First-principles data

At the HSEsol level, Ti₅Mo in P1̄ shows a mean density of states in a window of roughly ±0.2 eV centred on E_F of 0.768 states/eV per atom.

According to r²SCAN, Pd_Ir in D019 MoIr₃ (substituted fraction x = 1/18) has a mean density of states in a window of roughly ±0.4 eV centred on E_F of 0.640 states/eV per atom.